an O vacancy near the interface of amorphous SiO2 on amorphous InGaZnO4, 3.1 Å into the amorphous InGaZnO4 from interface 2 | r2SCAN meta-GGA (remark: one site in one model; a metastable level in HSE06; the glass itself may hold the carrier; a lower structure may be missing; the same calculation in HSE06 missed its lab check) | thermodynamic transition level ε(+2/+1) relative to the valence band maximum of amorphous InGaZnO₄ 1.49 eV
MgO [Fm-3m], in shear on (001) along [100], other stresses relaxed | r2SCAN meta-GGA | relative change in shear-plane spacing at 1.4% shear strain 0.0 % | relative change in shear-plane spacing at 3.5% shear strain 0.1 % | relative change in shear-plane spacing at 7% shear strain 0.4 % | relative change in shear-plane spacing at 10.5% shear strain 0.9 % | relative change in shear-plane spacing at 14% shear strain 1.9 % | relative change in shear-plane spacing at 17.5% shear strain 3.3 %
bare CoSi2(111), ending in a Si-Co-Si trilayer, C atom (bonded to H, 2 C and Mg; one of 3 alike) of intact adsorbed MgCp2, coverage 0.91 per nm² | RPBE ΔSCF on r2SCAN+rVV10 geometries (remark: not checked against measurements; partly dissociated, with a bond stretched by over 18%) | core-level C 1s binding-energy shift (relative to C bonded to H, 2 C and Mg in gaseous MgCp2, after adding the adsorbate-free surface's work function) -0.30 eV
clean (110) facet of W, reaction Mo(NtBu)2(NMe2)2 → Mo(NtBu)2(NMe2)* + NMe2* (Mo(NtBu)2(NMe2)2 = bis(tert-butylimido)bis(dimethylamido)molybdenum) at a full inhibitor layer of aniline (bound by aniline → C6H6N* + ½ H2; 2.0 per nm²), 1.48 nm² of surface per supercell | r2SCAN+rVV10 (remark: not checked against measurements; an unconfirmed saddle) | saddle-point energy relative to the isolated reactants -0.04 eV | surface reaction barrier starting from the adsorbed state 1.12 eV | change in transition-state energy on inhibition, inhibited minus uninhibited, most favourable site on each surface 5.40 eV
scandium-doped tetragonal HfO₂ (space group P42/nmc) with Sc on 6.25% of its cation sites and compensating vacancies on 1.56% of its O sites, in-plane lattice fixed to the polar phase's (111) plane at 0% biaxial strain, most stable orientation of this phase, one Hf₃₀Sc₂O₆₃ special quasirandom structure | GGA-PBEsol (remark: the same calculation in r2SCAN+rVV10 missed its lab check; the tetragonal cell is distorted, and is tetragonal only on average) | tr(ε^S)/3 (static, relative) 29.7 | out-of-plane static permittivity at fixed strain, fourfold axis about 55° from the film normal 27.3 | lowest principal static dielectric constant at constant strain 22.1 | second-largest principal static permittivity at constant strain 28.6 | largest principal static dielectric constant at fixed strain 38.4
gaseous SnF3Cl⁻, doublet, anion of: chlorotrifluorotin | ωB97X-D3(BJ) | shortest Sn–F bond length (central atom to ligand) 1.951 Å | longest centre–ligand distance r_max(Sn–F) 2.003 Å | Sn-Cl internuclear distance 2.517 Å | smallest Cl–Sn–F bond angle 97 degrees | θ_max(Cl–Sn–F) 159 degrees | smallest F–Sn–F valence angle 96 degrees
cyclopentadiene adsorbed on Ni/Si-terminated NiSi(111) | RPBE//rev-vdW-DF2 (remark: the same calculation in rev-vdW-DF2 missed its lab check on binding energies) | harmonic Gibbs free energy of adsorption at 10 Pa and 200 °C 0.69 eV | harmonic Gibbs free energy of adsorption at 10 Pa and 300 °C 0.99 eV | harmonic Gibbs free energy of adsorption at 10 Pa and 400 °C 1.29 eV
uncovered (0001) face of ruthenium, surface Ru atom (bonded to 9 Ru, and to C of the adsorbate; level with the adsorbate-free surface's top heavy atom) beside intact adsorbed (benzene)(1,3-cyclohexadiene)ruthenium, adsorbed at a surface density of 0.99 × 10¹⁴ per cm² | PBEsol ΔSCF on r2SCAN+rVV10 geometries (remark: its lab check passed, but had no case like this; partly dissociated, with a bond stretched by over 18%; at best metastable, as a reacted form is lower) | EB(Ru 3d5/2) (EF = 0, calibrated to one experimental line) 279.70 eV | Ru 3d5/2 chemical shift referenced to the substrate's own Ru 3d5/2 line -0.29 eV
single gas-phase pair of neutral S and In atoms, lowest state found, referenced to the free atoms | scalar-relativistic r2SCAN (remark: not checked against measurements; the basis may hold a barely bound electron too tightly) | E_int at R = 0.45 Å 1938.1 eV
amorphous oxide with a metal composition of In:Ga:Zn = 5:1:3, In atom (bonded to 6 O; to 5 O without the defect; 2.52 Å from the defect) at interstitial H (charge +1; as a hydroxyl; nearest metals Zn at 2.4 Å, In at 2.5 Å, In at 2.8 Å, In at 3.0 Å and In at 3.1 Å) | r2SCAN meta-GGA (remark: not checked against measurements; a learned potential made the glass; without the cell's charged background, about 0.2 eV higher per unit of positive charge; with the core hole its sign may differ) | In 1s XPS binding energy shift (initial-state approximation) referenced to the mean of all In sites in the defect-free film 0.14 eV | initial-state indium 1s core-electron binding energy minus that of the same atom without the defect 0.04 eV
bare TiN(100) slab, reaction [C4H9O3P]H* + MoO2Cl2 → [C4H9O3P]MoOCl2(OH)* at a full inhibitor layer of butylphosphonic acid (bound by BuPO3H2 → PC4H10O3* + ½ H2; 5.6 per nm²), in-plane cell area 1.78 nm², pressure of the gas 10 Pa | transition-state theory on rev-vdW-DF2//r2SCAN+rVV10 (remark: not checked against measurements; a higher saddle may lie on the way; with estimated vibrations) | activation energy of the reaction from the adsorbed state, from the local Arrhenius slope at 400 °C 2.79 eV | log k (base 10, k in s⁻¹) for the surface reaction from the adsorbed state at 400 °C -10.4 | lg(rf / s⁻¹) per site, reverse reaction excluded, T = 400 °C -20.7
pristine (0001) facet of α-phase Al₂O₃, N atom (bonded to 2 C and Zr, and to Al of the surface; one of 3 alike) of intact adsorbed Zr(NMe2)4, adsorbed at a surface density of 0.73 × 10¹⁴ per cm² | HSE06 ΔSCF on r2SCAN+rVV10 geometries (remark: its lab check passed, but had no case like this) | N 1s core ionization energy (relative to the vacuum level of the surface with no adsorbate, calibrated using one experimental peak) 403.72 eV